Calculated properties

At the DFT-PBE level, the (110) surface of Mg2SO (space group P4/mmm) (14.6 Å film) shows a ⟨dNN⟩ of 2.208 Å, a distance between the top and bottom atomic planes of the slab of 13.52 Å and a shortest interatomic distance of 1.985 Å. According to DFT-PBEsol, the (0001) surface of Li2AgP (space group P63/mmc) (7.6 Å film) has a ⟨dNN⟩ of 2.497 Å, a distance between the top and bottom atomic planes of the slab of 6.116 Å and a shortest interatomic distance of 2.480 Å. At the MACE-MPA-0 (machine-learned potential) level, a neutral Si vacancy (site 4 of 5) in Ge3Si5 (space group P3m1) (32-atom cell, Si-rich) shows a formation enthalpy of 2.7 eV. According to PET-OMat-S (machine-learned potential), GeNiPdSi (space group Pmn21) has a compression modulus of 136 GPa.